Computed values

Within HSE06 on r2SCAN geometries, a Zn atom (bonded to 4 O at 1.93 to 2.02 Å) in amorphous 5:1:6 indium-gallium-zinc oxide (pristine, quenched model 3) (remark: such values missed their lab check; a learned potential made the glass) is found to have a ⁶⁷Zn NQCC (C_Q) of 15.1 MHz.
An O atom (bonded to 2 In, 1 Ga and 1 Zn at 1.85 to 2.43 Å) in amorphous form of InGaZnO4 (pristine, quenched model 6) was studied in HSE06 on r2SCAN geometries (remark: such values missed their lab check; a learned potential made the glass), where its ¹⁷O quadrupolar coupling constant C_Q equals 2.89 MHz.
Within r2SCAN+rVV10//rev-vdW-DF2, Mo((CH3)3CN)(NH) adsorbed on Mo/N-terminated β-Mo2N(001) (remark: the same calculation in rev-vdW-DF2 missed its lab check; the program warned about an electronic state) is found to have an E_form using solid Mo and CH4, NH3 and H2 gases as references of 1.60 eV.
A vacancy of In in bixbyite In2O3 (space group Ia-3) (charge 0, spin 1/2, on the In site with 6 O at a mean 2.19 Å, about C2 symmetry, nucleus: In with 6 O at 2.11 to 2.22 Å, 4.83 Å from the atom with the most spin, mean of 2 alike) was studied in DFT-HSE06 (remark: the isotropic part lacks core polarization), where its ¹¹⁵In hyperfine A-tensor eigenvalue with the smallest absolute value equals -1.77 MHz, its ¹¹⁵In A-tensor principal component (middle in magnitude) equals -3.65 MHz and its A(¹¹⁵In) principal value (largest in magnitude) equals -3.79 MHz.